Calculated properties

At the r²SCAN+rVV10 on rev-vdW-DF2 geometries level, an ordered monolayer of the phosphonic acid C4H11O3P (R-PO(OH)2 → RPO3H* + ½ H2, R = butyl) on bare θ-TaN(0001), ending in Ta (4.48 molecules per nm², 1 per cell) (remark: not checked against measurements; the uncoated surface has a lower, rebuilt form) shows a reaction energy per molecule relative to the uncoated surface and gas-phase molecules (negative = favorable) of -3.53 eV.
According to HSE06 on r²SCAN geometries, an O atom (bonded to 3 In; 2.81 Å from the defect) at interstitial H (charge -1; as H on metal; nearest metals In at 1.8 Å, In at 2.1 Å, In at 2.8 Å, In at 2.9 Å and In at 3.5 Å) in amorphous In-Ga oxide (In:Ga = 3:1) (remark: such values missed their lab check; a learned potential made the glass; usually not the lowest form at this charge) has a ¹⁷O quadrupolar coupling constant C_Q of 5.84 MHz.
According to r²SCAN + one-dimensional multiphonon theory with HSE06 coupling, a cobalt substitutional on titanium (Co(Ti)) in anatase (TiO2) (net spin 1 μB at charge 0 and 2 μB at charge -1, in a metastable form at charge -1) (remark: the same atoms are lower as another defect; a lower electronic state was found; the host also self-traps holes; other routes probably dominate; such values missed their lab check badly, and real capture can be far faster) has a direct multiphonon hole capture cross-section at 300 K, charge state -1 of 2.8e-17 cm².
According to RPBE on rescaled r²SCAN geometries, the F-O pair (F off-centre on a vacant Ru site and interstitial O) in RuAl (Pm-3m) (CsCl type structure, 108-site supercell, 2.60 Å apart, sharing no host neighbours, F beside 2 Al, O beside 2 Al) (remark: not checked against measurements; may include binding to the vacancy beside F) has an E_b (positive if bound) of 1.196 eV.
According to binary-encounter-Bethe (BEB) theory on G0W0 levels//ωB97X-D3(BJ), gaseous AlH2(SMe) (name: dihydrido(methanethiolato)aluminium) (remark: not checked against measurements) has a k_iz (Maxwellian, T_e = 2 eV) of 4e-16 m³/s, a k_iz (Maxwellian, T_e = 3 eV) of 3.1e-15 m³/s, a k_iz (Maxwellian, T_e = 5 eV) of 1.9e-14 m³/s and a k_iz (Maxwellian, T_e = 10 eV) of 9.1e-14 m³/s.
At the HSE06 level, Al on Zr's site near the interface of amorphous ZrO2 on amorphous Al2O3 (0.7 Å into the amorphous ZrO2 from interface 1, at a site bonded to 7 O, Fermi level at the VBM of amorphous ZrO2, against fcc Al and hcp Zr) (remark: one site in one model; includes a wider rearrangement of the stack; a hybrid's energy for a metal is a doubtful reference; not checked against measurements) shows an E^f (q = +1) of 1.62 eV and an E^f (q = -1) of 4.42 eV.
At the HISS level, interstitial O in a-InGaZnO4 at a reduced density of 4.75 g/cm³ (at a site where it rests at charge 0 as a peroxide ion, with O bonded to Ga at 1.91 Å, In at 2.21 Å, and O bonded to Zn at 2.06 Å, In at 2.22 Å, Fermi level at the conduction band minimum, against ½O2) (remark: a learned potential made the glass; not checked against measurements, and a related check on crystals missed; one site in one model; a lower form exists) shows a defect formation energy E^f[X^q] for q = 0 of 0.74 eV.
At the r²SCAN ΔSCF level, an O atom (bonded to 2 Ti at 1.92 to 2.11 Å and 1 Hf at 2.07 Å; 2.9 Å from the defect's centre; 1.8 Å into the monoclinic HfO2(010) from the electrode's outer plane) at N on O's site (1.5 Å into the monoclinic HfO2(010) from the electrode's outer plane) in a stack of monoclinic HfO2(010) between TiN(001) electrodes with 7.5 more O per nm² (remark: atoms' shifts narrowly missed their lab check; one small model of the interface; includes a wider rearrangement of the stack; the shift's zero is unsure by a few tenths of an eV) shows a BE(O 1s) − mean BE(O 1s in defect-free monoclinic HfO2(010), 3–5.5 Å from the metal) of -1.21 eV.
According to r²SCAN with HSE06 band edges, a rhenium substitutional on magnesium (Re(Mg)) in cubic ordered Mg0.125Zn0.875Se (F-43m, No. 216) (an ordered alloy) has a ZPL position for electron capture by a center of charge +2 of 1.81 eV, a Franck–Condon shift for electron capture at charge +2 of 0.20 eV, a mean phonon energy ħω for electron capture at q = +2 of 23 meV, a lower limit on the Huang–Rhys factor for electron capture by a center of charge +2 of 8.5, a classical barrier height E_b for radiationless electron capture at defect charge +2 of 3.30 eV and a luminescence band width at 300 K for capture of an electron by the defect with charge +2 of 0.25 eV.
According to HSE06 (partly with r²SCAN force constants) + T-matrix and Boltzmann transport, In on Zn's site in zinc-blende ZnSe (F-43m) (charge +1, no free-carrier scattering, 1e20 defects/cm³) (remark: the same calculation in r2SCAN missed its lab check on dopants that give free carriers; the defect's scattering is probably a little low) has a decrease in the lattice contribution to the thermal conductivity at 300 K of 13 % and an increase in thermal resistivity at 300 K of 8.2 m K/kW.
At the PBEsol ΔSCF on r²SCAN+rVV10 geometries level, an N atom (bonded to 2 C and Zr; one of 3 alike) of intact adsorbed Zr(NEtMe)4 on dried amorphous SiO2, with strained, exposed Si and 1.4 free OH per nm² (coverage 0.69 per nm²) (remark: its lab check passed, but had no case like this; one small patch, and a learned potential made the glass; the surface is metastable, as it has a lower form; at best metastable, as a reacted form is lower) shows a BE(N 1s) relative to E_vac of the surface prior to adsorption (single-line experimental calibration) of 403.38 eV.
At the HSE06 ΔSCF level, a Si atom (bonded to 3 Si at 2.35 to 2.42 Å; 2.1 Å from the defect's centre; 2.0 Å into the Si from the interface) at a Si vacancy (charge -2; 3.4 Å into the Si from the interface) in a stack of commensurately grown Si0.5Ge0.5 on the (001) surface of silicon (remark: atoms' shifts narrowly missed their lab check; one small model of the interface; the frozen core made Si's shifts 12% too large in test molecules; includes this model's interface dipole) shows a Si 2p core-level shift relative to the mean binding energy inside defect-free Si0.5Ge0.5 of -0.92 eV.
According to ωB97M-V/SMD//B3LYP-D4, the silicon nitride wet-etch step in which aqueous HF with H3PO4 breaks the Si-N bond of the model cluster Si(NH2)F2-N(SiH3)2 (3 further explicit waters, etchant at 1 mol/L, its parts already together, associative path) (remark: this method missed its lab check; another of the molecules may react from a side branch more easily; rough, as its top isn't a saddle; ωB97M-V's Si-N barriers are far below those from measured etch rates) has a gas-phase electronic energy component of the Gibbs free energy of activation at 25 °C of -55.5 kJ/mol, a solvation part of ΔG_act (continuum model, T = 25 °C) of 17.8 kJ/mol, a zero-point component ΔE_ZPE of the Gibbs activation energy at 25 °C of 10.0 kJ/mol, a ΔH_therm contribution to ΔG‡(25 °C) of 0.6 kJ/mol and a −TΔS‡ at 25 °C of 54.5 kJ/mol.
According to RPBE//rev-vdW-DF2, the elementary step AlH3(N(CH3)3)(ads) → AlH3(ads) + N(CH3)3(ads) on Mo(110) bearing an O precoverage of 10.7 nm⁻² (1.12 nm² cell) (remark: the layer has a lower arrangement that the search missed; the layer rearranges into a higher form than its reference, and a lower one may exist; the clean surface was searched harder than the layer; only an estimate, as no saddle converged; further bonds break past the saddle) has a change in transition-state energy from the clean surface, with both energies relative to the gas of 0.52 eV.
At the collision-limit rate theory on ωB97M-V//ωB97X-D3(BJ) level, the vapor-phase ligand metathesis of ScH2Cl with AlH3 giving ScH3 and AlH2Cl (remark: not checked against measurements; no saddle was found, and the real rate may be far lower; the pair may be trapped as a complex) shows a decadic logarithm of an upper limit on the reaction rate constant in cm³ per molecule per second at 100 °C in the high-pressure limit of -18.5, a decadic logarithm of an upper limit on the reaction rate constant in cm³ per molecule per second at 200 °C in the high-pressure limit of -16.5, a decadic logarithm of an upper limit on the reaction rate constant in cm³ per molecule per second at 300 °C in the high-pressure limit of -15.2 and a decadic logarithm of an upper limit on the reaction rate constant in cm³ per molecule per second at 400 °C in the high-pressure limit of -14.3.
At the LDA level, Hf0.5Zr0.5O2 in space group Pca2₁ (No. 29) ((101) film at 0% biaxial strain, one quasi-random Hf16Zr16O64 cell, uniform polarization reversal with the polar and spacer layers swapping roles) (remark: the same calculation in r2SCAN+rVV10 missed its lab check; another path to the same state is lower; real films switch at far lower fields) shows an intrinsic coercive field from max. dE/dP along the path, forward switching of 17.9 MV/cm and an intrinsic E_c from the steepest slope of the path (backward) of 17.3 MV/cm.
At the RPBE//rev-vdW-DF2 level, the reaction TiCp2(NH)* → TiCp(NH)* + (Cp)* on N/Ti-terminated TiN(100) (remark: this method puts whole depositions too far uphill) shows a ΔE of reaction with adsorbates at infinite separation of -0.14 eV.
At the rev-vdW-DF2 on r²SCAN+rVV10 geometries level, an isolated Ne atom on free-standing pristine single-layer 1H-MoTe2 (remark: r2SCAN+rVV10 missed its lab check on the few such cases measured; partly strain, at r2SCAN+rVV10's lattice constant) shows a saddle-point energy for passage through the sheet, referenced to the gas phase of 5.42 eV, a penetration barrier relative to the physisorption minimum of 5.45 eV and a ΔE‡ (in-pore well → highest point of the path through) of 0.39 eV.
According to ωB97M-V//ωB97X-D3(BJ), the gas-phase dissociation La(OEt)3⁺ → La(OEt)2⁺ + OEt (remark: not checked against measurements; a structure keeps a stray imaginary mode) has a 0 K dissociation energy of 1.23 eV.
According to HSE06-D3(BJ)//r²SCAN+rVV10, the reaction H* → H(g) (desorption of a radical) at a surface In atom on otherwise clean InP(111)A-2×2 (a neighbouring P bears nothing, 1.80 nm² cell) (remark: not checked against measurements) has a desorption energy (E_des) of 1.17 eV.
At the PBE0-D3(BJ)/SMD//B3LYP-D4 with no outer waters and a literature proton hydration energy level, the aqueous equilibrium [Ag(SO4)(H2O)3]⁻ ⇌ [Ag(SO4)(OH)]²⁻ + 2 H2O + H⁺ (ligand, in any protonation state: sulfate) (remark: the same calculation in ωB97M-V/SMD missed its lab check; the method's mean absolute error on like measurements is 4.1 log units; a structure keeps a stray imaginary mode) shows an acidity constant pK_a at 25 °C of 12.6.
At the r2SCAN level, Sc on Hf's site next to Zr on Hf's site in monoclinic HfO2 (P21/c) (charge -1, atom: Sc with 7 O at 2.06 to 2.32 Å, part of the defect) shows a QTAIM atomic charge of Sc in the ground state of 2.11 e.
According to rev-vdW-DF2, an ordered monolayer of the carboxylic acid C12H25NO2 (R-COOH → RCOO* + H*, R = 11-aminoundecyl, H* on a surface anion) on clean (001) surface of monoclinic WO3 (3.69 molecules per nm², 2 per cell) (remark: protons moved, so the layer isn't quite the equation's product) has a gauche defect count of the molecular tails of 0 per cell, a ⟨N_bonds⟩ (molecule–surface) of 1 per molecule and a mean O_ads–W_surf bond length of 2.24 Å.
According to r²SCAN-D4/SMD//B3LYP-D4 with no outer waters, the aqueous conversion of [Cu(NH3)5(H2O)]³⁺ (octahedral, triplet) to [Cu(NH3)5]³⁺ (square pyramidal, singlet) (balanced by liquid water) (remark: not checked against measurements) has a standard Gibbs free energy change at 25 °C of 21.2 kJ/mol.
According to HISS, an ordinary bond between two Ge atoms close to where nitrided GeO2 meets the (001) face of germanium (1.1 Å into the Ge from interface 2, total charge 0, reaction: among the atoms of Ge-Ge + NH3, a step that breaks Ge-N, Ge-Ge and N-H and forms Ge-H, Ge-H, Ge-O and Ge-N) (remark: one path at one site in one model; an end point may not be fully relaxed; the path dips below its start; not checked against measurements) has a reaction energy of 0.97 eV.
According to r²SCAN+rVV10, the reaction Si-O + CH3OH → Si-OCH3 + H-O of one molecule with one Si-O bond in HfSiO4 glass (at one 1.66 Å bond picked as typical, with the attacked Si bonded to 4 O, and the leaving O to 1 Si and 2 Hf at angles of 100° and 101° to the bond, in the product) (remark: a learned potential made the glass; other bonds change too) has a net Bader charge of the silicon atom under attack of 3.22 e, a Bader effective charge of the departing O atom of -1.30 e, a net Bader charge on the reacting molecule's O of -1.37 e and a net Bader charge on the transferring H of 0.65 e.
At the RPBE on rescaled r²SCAN geometries level, a free-standing 1.06 nm thick (110) film of OsAl (Pm-3m) (5 atomic layers) (remark: not checked against measurements) shows an energy ΔE above the bulk crystalline phase (T = 0 K) of 0.363 eV atom⁻¹ and a surface excess energy based on nominal area at 0 K of 2.24 J/m2.
At the B3LYP-D4/C-PCM with no outer waters level, the [Cr(CH3N5)(OH)2(H2O)3]⁺ cation in water (octahedral, quartet, ligand bound by 1 ring N, protonated at ring N; ligand, in any protonation state: 5-aminotetrazolate) shows a max. harmonic vib. freq. of 3816 cm^-1.
According to r2SCAN, a Ga atom (bonded to 4 O; 3.91 Å from the defect) at an O vacancy holding one H (charge +1; as H on metal; the missing O was bonded to 2 Ga and 2 Zn; nearest metals Zn at 1.9 Å, Ga at 1.9 Å, Zn at 2.4 Å, Ga at 2.4 Å and Zn at 3.4 Å) in amorphous Ga-Zn oxide (Ga:Zn = 2:1) (remark: not checked against measurements; a learned potential made the glass; without the cell's charged background, about 0.2 eV higher per unit of positive charge; with the core hole its sign may differ) has a ΔE_B(Ga 1s, initial state) with respect to the pristine-film Ga average of 0.85 eV and a Ga 1s binding energy shift in the initial-state approximation, relative to the same atom without the defect of 0.09 eV.
At the ωB97M-V/SMD//B3LYP-D4 level, the aqueous-phase oxidation of InCl2(H2O)-SbH2 (a model cluster for InSb) with Br2 at the In-Sb bond (3 further explicit waters, etchant at 1 mol/L, multistep oxidation) (remark: this method missed its lab check; the vibrations don't confirm a saddle; includes the metal's uptake of water; the metal may hold too few waters) shows an electronic energy of the indium–antimony bond cleavage transition state (TS2) referenced to the infinitely separated reactants of -248.3 kJ/mol.
According to HISS + one-dimensional multiphonon theory with HSE06 coupling, the complex formed by a silicon substitutional on hafnium and an oxygen vacancy (Si(Hf)–V(O)) in ordered Hf0.5Zr0.5O2 (Pc, No. 7) (on the O site with 2 Hf + 1 Zr neighbours at a mean 2.11 Å, net spin 1 μB at charge -1 and 0 μB at charge -2) (remark: it has rearranged away from the named sites; such values missed their lab check badly, and real capture can be far faster) has an electron capture cross-section σ_n at 300 K via direct multiphonon emission, defect charge q = -1 before capture of 2.6e-16 cm².
According to PBEsol ΔSCF on r²SCAN+rVV10 geometries, a Ru atom (bonded to H and 5 C, and to O and 3 Ru of the surface) of intact adsorbed (benzene)(1,3-cyclohexadiene)ruthenium on Ru(0001), with a quarter layer of O in hcp hollows (2×2) (coverage 0.99 per nm²) (remark: not checked against measurements; partly dissociated, with a bond stretched by over 18%; at best metastable, as a reacted form is lower; less sure for a transition metal in a compound) has a core-level Ru 3d5/2 binding-energy shift (relative to Ru bonded to 10 C in gaseous Ru(C6H6)(chd), after adding the adsorbate-free surface's work function) of -0.37 eV.